DFT results

hexagonal vanadium monoxide (VO) (No. 194), temperature: 300, mass of: O, mass: 79.0 by Boltzmann equation in r²SCAN, with O's mass set to 79 (remark: without scattering by spins) → mean lattice thermal conductivity at 300 K by the Boltzmann equation in r2SCAN, with one element's mass changed 36.75 W/(m K), lattice thermal conductivity in its best direction at 300 K by the Boltzmann equation in r2SCAN, with one element's mass changed 46.87 W/(m K), lattice thermal conductivity in its worst direction at 300 K by the Boltzmann equation in r2SCAN, with one element's mass changed 31.70 W/(m K), ratio of the best direction's lattice thermal conductivity to the worst's at 300 K by the Boltzmann equation in r2SCAN, with one element's mass changed 1.48, mean lattice thermal conductivity with one isotope of each element at 300 K by the Boltzmann equation in r2SCAN, with one element's mass changed 37.00 W/(m K), lattice thermal conductivity along a at 300 K by the Boltzmann equation in r2SCAN, with one element's mass changed 31.70 W/(m K)
tetragonal In2BiTe (No. 123) by r2SCAN → volume 30.4 Å³ per atom
orthorhombic Li16BeCl18 (No. 21) by r2SCAN → energy of formation -2.03 eV per atom
2H-tungsten disulphide (No. 194), temperature: 300, mass of: W, mass: 96.0 by Boltzmann equation in r²SCAN+rVV10, with W's mass set to 96 → mean lattice thermal conductivity at 300 K by the Boltzmann equation in r2SCAN, with one element's mass changed 91.47 W/(m K), lattice thermal conductivity in its best direction at 300 K by the Boltzmann equation in r2SCAN, with one element's mass changed 136.11 W/(m K), lattice thermal conductivity in its worst direction at 300 K by the Boltzmann equation in r2SCAN, with one element's mass changed 2.19 W/(m K), ratio of the best direction's lattice thermal conductivity to the worst's at 300 K by the Boltzmann equation in r2SCAN, with one element's mass changed 62.24, mean lattice thermal conductivity with one isotope of each element at 300 K by the Boltzmann equation in r2SCAN, with one element's mass changed 95.64 W/(m K), mean width of the phonons, as a share of their frequency, at 300 K by the Boltzmann equation in r2SCAN, with one element's mass changed 0.20 %
orthorhombic TlCuHfTe3 (No. 62) by phonons at Γ and the response to a field (r²SCAN+rVV10) → static permittivity, as AMSET was given it 25.6, polar phonon's effective energy 13 meV
monoclinic Pt8Zn3Si5 (No. 6) by r2SCAN → density 12.98 g/cm³, cohesive energy 5.23 eV/atom, states at Fermi level 0.297 per eV per atom
cubic double perovskite Sr2AlSbO6 by HSE06 → net moment 0.00 μB per atom
orthorhombic AuAlTe2 (No. 72), temperature: 600, bands: hse06, carriers: electrons, doping: 19 by strained cells' levels (r²SCAN, without spin-orbit coupling) → electrons' deformation potential 0.6 eV
rhombohedral Li2BiSbO6 (No. 146) by r2SCAN → volume 11.9 Å³ per atom
eta-AuSn4 (No. 68) by r2SCAN → density 8.76 g/cm³, energy above competing phases 85 meV/atom, cohesive energy 3.27 eV/atom, states at Fermi level 0.43 per eV per atom [measured: AuSn4 (η, PtSn4 type, Aea2): density 9.2 g/cm³]
cubic Sc8AsSe7 (No. 225) by r2SCAN → energy of formation -1.80 eV per atom
tetragonal Ba2Sr2P2O (No. 139) by r²SCAN+rVV10 → net moment 0.00 μB per atom
Li2CaNb4O8 (P2/m) by DD-r²SCANH with spin-orbit coupling → theoretical band gap 2.26 eV
rhombohedral Ni3MnO6 (No. 146) by r²SCAN+U → volume 9.3 Å³ per atom
chalcopyrite Ga0.5Al0.5P, temperature: 300, grain: 20 by Boltzmann equation in r²SCAN → mean lattice thermal conductivity at 300 K by the Boltzmann equation in r2SCAN 45.65 W/(m K), lattice thermal conductivity in its worst direction at 300 K by the Boltzmann equation in r2SCAN 45.19 W/(m K), ratio of the best direction's lattice thermal conductivity to the worst's at 300 K by the Boltzmann equation in r2SCAN 1.03, mean width of the phonons, as a share of their frequency, at 300 K by the Boltzmann equation in r2SCAN 0.46 %, share of the lattice thermal conductivity that is tunnelling between modes at 300 K by the Boltzmann equation in r2SCAN 0.50 %, mean lattice thermal conductivity in r2SCAN at 300 K in grains of 20 nm 5.3 W/(m K)
MgV2O5 (Cmcm) by r²SCAN+U → volume 12.6 Å³ per atom